{"compound": "hexagonal Al₃AsSb₂", "space_group": "P6₃mc", "system": "neutral vacant aluminum site (VAl) (next to 3 As and 1 Sb), relative to the pure elements, supercell of 48 atoms", "method": "r2SCAN", "formation energy [eV]": 3.46}
{"compound": "WMoSe4", "space_group": "R3m", "system": "neutral Mo-on-Se antisite (site 4 of 4), 24-atom cell, from the pure elements", "method": "LDA", "remark": "doubtful: it includes the strain energy of another functional's geometry", "formation energy [eV]": 5.46}
{"compound": "Sn6GeSi5", "space_group": "Pm", "system": "neutral Si-on-Sn antisite (site 5 of 6), 24-atom cell, from the pure elements", "method": "SevenNet-0 (machine-learned potential)", "formation energy [eV]": 0.00}
{"compound": "In5Bi2Te", "space_group": "Fmm2", "system": "neutral In vacancy (next to 4 In and 1 Te), 32-atom cell, from the pure elements", "method": "LDA", "remark": "doubtful: it includes the strain energy of another functional's geometry", "formation energy [eV]": 0.62}
{"compound": "trigonal Ba₃MnSn₂O₉", "space_group": "P3̄m1", "system": "neutral manganese-on-tin antisite (MnSn), relative to the pure elements, supercell of 30 atoms", "method": "HSE06", "remark": "doubtful: it includes the strain energy of another functional's geometry", "formation energy [eV]": 1.01}
{"compound": "tetragonal Hf₂Pd₉Sn", "space_group": "P4/mmm", "system": "neutral hafnium-on-palladium antisite (HfPd) (site 4 of 4), relative to the pure elements, supercell of 24 atoms", "method": "PBEsol", "formation energy [eV]": 1.16}
{"compound": "tetragonal Ir₃RhIn₄", "space_group": "I4/mmm", "system": "neutral interstitial nitrogen atom (Nᵢ), relative to the pure elements, supercell of 32 atoms", "method": "HSE06", "remark": "doubtful: it includes the strain energy of another functional's geometry", "formation energy [eV]": 3.89}
{"compound": "cubic RhCoAl₂", "space_group": "Fm3̄m", "system": "neutral rhodium-on-cobalt antisite (RhCo), relative to the pure elements, supercell of 32 atoms", "method": "HSE06", "remark": "doubtful: it includes the strain energy of another functional's geometry", "formation energy [eV]": -1.88}
{"compound": "monoclinic Ga₃Al₄BN₈", "space_group": "Cm", "system": "neutral vacant aluminum site (VAl) (site 2 of 3), relative to the pure elements, supercell of 32 atoms", "method": "r2SCAN", "remark": "doubtful: the run may have ended in a false, metastable or unconverged electronic or spin state", "formation energy [eV]": 9.05}
{"compound": "cubic Ca₃NTe", "space_group": "Pm3̄m", "system": "neutral vacant tellurium site (VTe), relative to the pure elements, supercell of 40 atoms", "method": "MACE-MPA-0 (machine-learned potential)", "formation energy [eV]": 3.59}
{"compound": "trigonal SnGeSSe₃", "space_group": "P3m1", "system": "neutral sulfur-on-tin antisite (SSn) (next to 3 S and 3 Se), relative to the pure elements, supercell of 36 atoms", "method": "SevenNet-l3i5+D3(BJ) (machine-learned potential)", "formation energy [eV]": 2.50}
{"compound": "triclinic CoAl₃", "space_group": "P1̄", "system": "neutral vacant aluminum site (VAl) (site 5 of 7), 32-atom simulation cell, Co-rich chemical potentials", "method": "SCAN+rVV10", "remark": "doubtful: it includes the strain energy of another functional's geometry", "formation energy [eV]": 0.92}